DFT results

Crystal  Symmetry  System  experimental value  Theory  Remark  Surface energy [J/m2]
rock salt indium nitride  Fm-3m  (001) surface plane, 18.6 Å thick  -  optB88-vdW  -  1.01
Ta2NbC3  Immm  (001) surface plane, 19.0 Å thick  -  PET-OMAD-S (machine-learned potential)  -  3.51
Cd2Zn2SeTe3  R3m  (11-20) surface plane, 8.9 Å thick  -  SevenNet-l3i5 (machine-learned potential)  -  0.20
Hf2Ta3  C2/m  (110) surface, 8.8 Å film  -  PBE  doubtful: it includes the strain energy of another functional's geometry  2.31
Hg2ZnTe3  Imm2  (010) surface, 20.6 Å film  -  Stillinger-Weber (force field)  -  0.44
PtTe  R-3m  (10-11) surface plane, 10.1 Å thick  -  PET-MAD-S 1.6 (machine-learned potential)  -  0.80
In2PBr  Pmn21  (100) surface plane, 4.1 Å thick  -  RPBE  doubtful: it includes the strain energy of another functional's geometry  -0.09
Sn4GeS3Te2  R3m  (010) surface plane, 8.3 Å thick  -  MACE-MPA-0 (machine-learned potential)  -  0.13
MnFeNi2  I-4m2  (100) surface, 5.3 Å film  -  MEAM (force field)  -  2.04
InGa2P2Sb  I-4m2  (100) surface plane, 8.2 Å thick  -  PBEsol  -  0.63
ordered Ta0.8Nb0.2C  C2/m  (100) surface plane, 4.6 Å thick  -  PET-OMAD-S (machine-learned potential)  -  3.86
In3PSb2  Imm2  (010) surface plane, 6.7 Å thick  -  PBE+D3(BJ)  doubtful: it includes the strain energy of another functional's geometry  0.58
ZrNiSi2  Pmn21  (010) surface, 5.7 Å film  -  PBE  -  2.01
tetragonal scheelite BVO  -  (001) surface plane, 11.6 Å thick  -  PBEsol  -  0.44
Co2Cu  C2/m  (001) surface plane, 11.3 Å thick  -  MACE-MPA-0 (machine-learned potential)  -  1.76
ordered NiGe0.5Si0.5  Pmn21  (100) surface plane, 10.2 Å thick  -  vdW-DF-cx  doubtful: it includes the strain energy of another functional's geometry  1.98
CGeSi6  P3m1  (11-20) surface plane, 7.4 Å thick  -  PET-MAD-S 1.6 (machine-learned potential)  -  0.96
WZrSi2  Pmc21  (010) surface plane, 14.9 Å thick  -  PBEsol  -  2.18
Mg2Si  Fm-3m  (110) surface, 8.9 Å film  -  PBE+D3(BJ)  doubtful: it includes the strain energy of another functional's geometry  1.05
delta-titanium hydride  Fm-3m  (111) surface plane, 7.7 Å thick  -  LDA  doubtful: it includes the strain energy of another functional's geometry  1.85
Ga2AlPAs2  P3m1  (11-20) surface plane, 7.9 Å thick  -  PET-OMAD-S (machine-learned potential)  -  0.74
CoNiTe4  P-3m1  (10-10) surface plane, 10.0 Å thick  -  PBE  -  0.54
LaSO  Cmce  (110) surface plane, 10.7 Å thick  -  PBEsol  -  0.97
stishovite (SiO2)  P42/mnm  (101) surface, 9.0 Å film  SiO2 (phase not stated): mean surface energy 0.307 J/m² (silica)  BKS (force field)  -  3.67
YPbPS  P4/mmm  (110) surface plane, 5.8 Å thick  -  rev-vdW-DF2  doubtful: it includes the strain energy of another functional's geometry  0.60
Ti2CN  R-3m  (11-20) surface plane, 7.6 Å thick  -  PET-MAD-S 1.6 (machine-learned potential)  -  3.59
cesium hafnium chloride (Cs2HfCl6)  Fm-3m  (111) surface plane, 17.8 Å thick  -  PBE  doubtful: it includes the strain energy of another functional's geometry  0.03
MoCrSi2  P21  (001) surface plane, 4.7 Å thick  -  PBEsol  -  2.44
D022 titanium trialuminide  I4/mmm  (100) surface plane, 7.6 Å thick  -  PBE  doubtful: it includes the strain energy of another functional's geometry  1.78
ordered In0.25Al0.75P  P3m1  (11-20) surface plane, 5.9 Å thick  -  PBE  -  0.75
Li2TaSbO6  R-3  (11-20) surface, 10.4 Å film  -  PW91  doubtful: it includes the strain energy of another functional's geometry  1.23
Ti2AlAs  Imm2  (100) surface plane, 5.1 Å thick  -  PBE  -  1.42